formula & case & theory & remark & mixing enthalpy at 0 K relative to 0.75 rock-salt SrO + 0.25 rock-salt BaO [meV per formula unit] \\
\hline
Ba-substituted rocksalt SrO (4 Ba_Sr per 16-f.u. cell) & one quasi-random cell, stress-free & PBEsol & not checked against measurements & 39.0 \\